PET-OMAD-S (machine-learned potential) run on Sc2GaAl3N6 in C2/m finished: bulk modulus K = 218 GPa